DFT results

Crystal & Space group & Case & Functional & Remark & Surface energy γ [J/m²] \\
\hline
(101̄1)-oriented Ge₃Te₂Se surface & P3̄m1 & - & r²SCAN+rVV10 & perhaps lowered by a distortion & 0.37 \\
Fe2Pt3Al & Cmmm & (131) surface & r2SCAN & - & 1.93 \\
(103)-oriented RuMgLaBaO₆ surface & I4̄ & - & r2SCAN & - & 1.35 \\
TaTc & Pm-3m & (111) surface & r2SCAN & - & 3.57 \\